DFT results

| formula | symmetry | method | volume [A^3/atom] |
|---|---|---|---|
| MnFe4N5 | I-4m2 | DFT (PBEsol) | 9.1 |